gas-phase dissociation (SiMeCl2)2 → SiMeCl2 + SiMeCl2, parent molecule: 1,1,2,2-tetrachloro-1,2-dimethyldisilane; r2SCAN-D4//ωB97X-D3(BJ) (remark: not checked against measurements); bond cleavage energy at 0 K: 3.09 eV
the gas-phase dissociation GeMe3(OtBu) → GeMe2(OtBu) + CH3; PBE0-D3(BJ)//ωB97X-D3(BJ) (remark: not checked against measurements); bond cleavage energy at 0 K: 3.27 eV
gas-phase dissociation SiMe2F(NHSiMe3) → SiMeF(NHSiMe3) + CH3; r2SCAN-D4//ωB97X-D3(BJ) (remark: not checked against measurements); bond cleavage energy at 0 K: 3.74 eV
gas-phase dissociation Rh(dmae)2 → Rh(dmae) + dmae, dmae: 2-dimethylaminoethoxo; r2SCAN-D4//ωB97X-D3(BJ) (remark: not checked against measurements; a ground state's spin is unsure); bond cleavage energy at 0 K: 4.81 eV
cleavage of the TaCl5–C2H4 bond in gas-phase TaCl5(C2H4); B2GP-PLYP-D3(BJ)//ωB97X-D3(BJ) (remark: not checked against measurements); bond cleavage energy at 0 K: 0.36 eV
dissociation of gaseous Ir(NH2) into Ir and NH2; PBE0-D3(BJ)//ωB97X-D3(BJ) (remark: not checked against measurements); bond cleavage energy at 0 K: 3.04 eV
gas-phase dissociation ZrCp(NMe2) → Zr(NMe2) + Cp; r2SCAN-D4//ωB97X-D3(BJ) (remark: not checked against measurements; a ground state's spin is unsure); bond cleavage energy at 0 K: 4.48 eV
the gas-phase dissociation NFBr2 → NFBr + Br; ωB97M-V//ωB97X-D3(BJ) (remark: not checked against measurements); bond cleavage energy at 0 K: 1.07 eV
the gas-phase dissociation InMe(NEtMe) → In(NEtMe) + CH3; B2GP-PLYP-D3(BJ)//ωB97X-D3(BJ) (remark: not checked against measurements); bond cleavage energy at 0 K: 0.67 eV
the gas-phase dissociation SrF2 → SrF + F; PBE0-D3(BJ)//ωB97X-D3(BJ) (remark: not checked against measurements); bond cleavage energy at 0 K: 5.72 eV
the gas-phase dissociation OsOCl2 → OsOCl + Cl; CCSD(T)//ωB97X-D3(BJ) (remark: not checked against measurements; some of this molecule's thresholds have a large triples correction; includes a large, rough spin-orbit shift); bond cleavage energy at 0 K: 3.67 eV
cleavage of the RuCl2–CO bond in gas-phase RuCl2(CO); CCSD(T)//ωB97X-D3(BJ) (remark: not checked against measurements); bond cleavage energy at 0 K: 1.20 eV
gas-phase dissociation AsH(vinyl) → AsH + C2H3; CCSD(T)//ωB97X-D3(BJ) (remark: not checked against measurements); bond cleavage energy at 0 K: 2.94 eV
dissociation of gaseous As(SH) into As and SH; ωB97M-V//ωB97X-D3(BJ) (remark: not checked against measurements); bond cleavage energy at 0 K: 2.50 eV
gas-phase dissociation AlCl(NHtBu) → AlCl + NHtBu; r2SCAN-D4//ωB97X-D3(BJ) (remark: not checked against measurements); bond cleavage energy at 0 K: 2.38 eV
cleavage of the Rh(OAc)2–NH2 bond in gas-phase Rh(NH2)(OAc)2; B2GP-PLYP-D3(BJ)//ωB97X-D3(BJ) (remark: not checked against measurements); bond cleavage energy at 0 K: 1.99 eV
gas-phase dissociation Se(NHMe)2 → Se(NHMe) + NHMe; CCSD(T)//ωB97X-D3(BJ) (remark: not checked against measurements); bond cleavage energy at 0 K: 2.17 eV
gas-phase dissociation Ti(tBu)Cl3 → Ti(tBu)Cl2 + Cl; B2GP-PLYP-D3(BJ)//ωB97X-D3(BJ) (remark: not checked against measurements); bond cleavage energy at 0 K: 4.49 eV
gas-phase dissociation CuCl(PMe3) → CuCl + PMe3; B2GP-PLYP-D3(BJ)//ωB97X-D3(BJ) (remark: not checked against measurements); bond cleavage energy at 0 K: 2.45 eV
gas-phase dissociation TaO(OMe)2 → TaO(OMe) + OCH3; B2GP-PLYP-D3(BJ)//ωB97X-D3(BJ) (remark: not checked against measurements); bond cleavage energy at 0 K: 5.14 eV
gas-phase dissociation TiMeCl3 → TiCl3 + CH3; PBE0-D3(BJ)//ωB97X-D3(BJ) (remark: not checked against measurements); bond cleavage energy at 0 K: 2.16 eV
unimolecular decomposition of CBrI3(g) to CI3(g) and Br(g); ωB97M-V//ωB97X-D3(BJ) (remark: not checked against measurements); bond cleavage energy at 0 K: 2.14 eV
splitting of SrBr(g) into atomic strontium and atomic bromine; CCSD(T)//ωB97X-D3(BJ) (remark: not checked against measurements); bond cleavage energy at 0 K: 3.55 eV
unimolecular decomposition of HfOF2(g) to HfOF(g) and F(g); r2SCAN-D4//ωB97X-D3(BJ) (remark: not checked against measurements); bond cleavage energy at 0 K: 6.30 eV
cleavage of the RuH2(PF3)3–PF3 bond in gas-phase RuH2(PF3)4; PBE0-D3(BJ)//ωB97X-D3(BJ) (remark: not checked against measurements); bond cleavage energy at 0 K: 1.96 eV
gas-phase dissociation CuH(dmap) → CuH + dmap, dmap: 1-dimethylamino-2-propoxo; ωB97M-V//ωB97X-D3(BJ) (remark: not checked against measurements); bond cleavage energy at 0 K: 2.66 eV
splitting of LiI(g) into atomic lithium and atomic iodine; ωB97M-V//ωB97X-D3(BJ) (remark: not checked against measurements); bond cleavage energy at 0 K: 3.49 eV
the gas-phase dissociation W(NtBu)(NMe2)2 → W(NtBu)(NMe2) + NMe2; PBE0-D3(BJ)//ωB97X-D3(BJ) (remark: not checked against measurements; a ground state's spin is unsure); bond cleavage energy at 0 K: 3.86 eV
unimolecular decomposition of AlH2(NCO)(g) to AlH(NCO)(g) and H(g); r2SCAN-D4//ωB97X-D3(BJ) (remark: not checked against measurements); bond cleavage energy at 0 K: 3.41 eV
gas-phase dissociation ZnCl(OiPr) → Zn(OiPr) + Cl; r2SCAN-D4//ωB97X-D3(BJ) (remark: not checked against measurements); bond cleavage energy at 0 K: 4.44 eV
gas-phase dissociation SiCl2(NHMe2) → SiCl(NHMe2) + Cl; CCSD(T)//ωB97X-D3(BJ) (remark: not checked against measurements); bond cleavage energy at 0 K: 4.44 eV
cleavage of the MoO2Cl–OH bond in gas-phase MoO2Cl(OH); CCSD(T)//ωB97X-D3(BJ) (remark: not checked against measurements; some of this molecule's thresholds have a large triples correction); bond cleavage energy at 0 K: 4.59 eV